Computed values

- Ba6Ga2I3Br [No. 12]: HSE06 computed energy band gap 0.00 eV
- CrRh4AuGa2 [No. 123]: r2SCAN computed energy band gap 0.00 eV
- Pb2CdBr6 [No. 147]: HSE06 computed energy band gap 3.94 eV
- Mn4SnO8 [C2/m]: HSE06 computed energy band gap 3.04 eV
- SrRhPdGa2 [I-4m2]: r2SCAN computed energy band gap 0.00 eV
- Fr2RbNiF6 [No. 139]: HSE06 computed energy band gap 3.06 eV
- TlCaAsCl6 [No. 149]: r²SCAN+rVV10 computed energy band gap 3.13 eV
- SrMgUO5 [No. 15]: HSE06 computed energy band gap 4.04 eV
- Sr3Cu2P4 [No. 12]: HSE06 computed energy band gap 0.00 eV
- RbHoTe2 [No. 166]: HSE06 (remark: 4f levels left out) computed energy band gap 1.96 eV
- Sr12Zn2Co6O25 [No. 12]: r²SCAN+U computed energy band gap 0.62 eV
- Sr2IrP [P21/m]: HSE06 computed energy band gap 0.00 eV
- Zn2Ta2O7 [No. 15]: HSE06 computed energy band gap 5.44 eV
- RaGd2PtO5 [P4/mbm]: HSE06 computed energy band gap 4.05 eV
- PaI3Cl [No. 12]: HSE06 computed energy band gap 2.89 eV
- Na2TbAcSe4 [P2/m]: HSE06 (remark: 4f levels left out) computed energy band gap 2.81 eV
- C6H4N2O7 [No. 4]: HSE06 computed energy band gap 3.09 eV
- CaYSi2 [Cmcm]: r2SCAN computed energy band gap 0.00 eV
- ScTaNb2C4 [P2/m]: r2SCAN computed energy band gap 0.00 eV
- WRh2Pd4 [No. 12]: r2SCAN computed energy band gap 0.00 eV
- AgBiFe2O6(O2) [P1]: HSE06 computed energy band gap 0.83 eV
- CdAl2Se2S2 [C2]: HSE06 computed energy band gap 3.34 eV
- BaMn3(CO3)4 [No. 155]: HSE06 computed energy band gap 5.29 eV
- Ba2CuAl [No. 38]: r2SCAN computed energy band gap 0.00 eV